At the r²SCAN+rVV10 level, Cd2ZnGaSbTe3 [Pmn21] shows a density of 5.73 g/cm³, an energy above competing phases of 25 meV/atom and a cohesive energy of 2.63 eV/atom.
According to r²SCAN, LiTaIr3 [R-3m] has a density of 17.11 g/cm³, an energy above competing phases of 158 meV/atom, a cohesive energy of 6.66 eV/atom and a states at Fermi level of 0.48 per eV per atom.